DFT results

Calculations on rubidium molybdenum tungsten chloride (Rb2MoWCl12) in R-3m (+4.5% biaxial strain in the (0001) plane) with r2SCAN meta-GGA yield a net moment of 0.12 μB per atom.

With GGA-PBEsol, we obtain for MnNi5Ga4 intermetallic in P4/mmm (at 20 GPa) a net moment of 0.39 μB per atom.

With HSE06 hybrid DFT, we obtain for ScMnPb intermetallic in P4/nmm a net moment of 1.28 μB per atom.

Calculations on Ta2Re2STe7 in P3m1 with r²SCAN+rVV10 yield a net moment of 0.24 μB per atom.

Calculations on palladium iron telluride (PdFe2Te4) in C2/m with r2SCAN meta-GGA yield a net moment of 0.74 μB per atom.

With r²SCAN+rVV10, we obtain for manganese telluride (MnTe) in P4/nmm (on the lattice of CoTe) a net moment of 1.52 μB per atom.

Calculations on Fe3Co3Pt2 in Fmmm with HSE06 hybrid DFT yield a net moment of 2.01 μB per atom.

Calculations on Fe3Al2 intermetallic in Fdd2 (-0.8% biaxial strain in the (010) plane) with GGA-PBEsol yield a net moment of 1.18 μB per atom.

With TASK, we obtain for CaCoF6 in R-3m a net moment of 0.62 μB per atom.

With PBEsol+SOC, we obtain for TaFe in Pm-3m (spins up-up-down-down) a net moment of 0.00 μB per atom.

Calculations on Mn2Co5Pt in P4mm (+1% biaxial strain in the (110) plane) with GGA-PBEsol yield a net moment of 1.91 μB per atom.

Calculations on MnIrCoSn intermetallic in F-43m with TPSS yield a net moment of 1.25 μB per atom.

With HISS, we obtain for Ta2MnPt9 in P4/mmm (on the lattice of Zr2MnPt9) a net moment of 0.42 μB per atom.

Calculations on CrPd6In intermetallic in P4/mmm (+1% uniaxial strain along [100]) with GGA-PBEsol yield a net moment of 0.00 μB per atom.

With PBEsol+SOC, we obtain for CoAuAl in F-43m (remark: not the ground state) a net moment of 0.49 μB per atom.

With HSE06 hybrid DFT, we obtain for PrSeCl in P4/nmm a net moment of 0.67 μB per atom.